First-principles data

Q: What does r²SCAN give for monoclinic Th₃Au₂Si₄ in C2/m, monoclinic?
A: The density of states at the Fermi energy is 0.26 per eV per atom.